SrGeTeO6 (P312), temperature: 600 K by r2SCAN meta-GGA -> v_median of heat carriers along the axis of largest κ 2.5 km s⁻¹, median lifetime of phonons carrying heat along the best-conducting direction 5.3 ps
VO(PO4) (P4/n), at 300 K by r2SCAN+rVV10 -> v_median of heat carriers along the axis of largest κ 2.7 km s⁻¹, median lifetime of phonons carrying heat along the best-conducting direction 3.7 ps
Ca2ZnBiAs (P21/m), at 300 K by r2SCAN+rVV10 -> v_median of heat carriers along the axis of largest κ 1.6 km s⁻¹, median lifetime of phonons carrying heat along the best-conducting direction 12 ps
RhSbSe4 (C2/m), at 600 K by r2SCAN+rVV10 -> v_median of heat carriers along the axis of largest κ 2.1 km s⁻¹, median lifetime of phonons carrying heat along the best-conducting direction 11 ps
MnGaSe3 (Cmc21), temperature: 300 K by r2SCAN+rVV10 -> median heat-carrier speed in the least thermally conductive direction 1.1 km s⁻¹, median τ_ph (heat carriers, lowest-κ direction) 35 ps
K2MgZn2Se4 (C2/m), temperature: 300 K by r2SCAN+rVV10 -> median heat-carrier speed in the least thermally conductive direction 1.3 km s⁻¹, median τ_ph (heat carriers, lowest-κ direction) 5.1 ps
SiS (Cmc21), temperature: 300 K by r2SCAN+rVV10 -> v_median of heat carriers along the axis of largest κ 3.8 km s⁻¹, median lifetime of phonons carrying heat along the best-conducting direction 6.0 ps
CuMn(PO4)2 (P21/m), temperature: 300 K by r2SCAN+U -> median heat-carrier speed in the least thermally conductive direction 1.6 km s⁻¹, median τ_ph (heat carriers, lowest-κ direction) 6.9 ps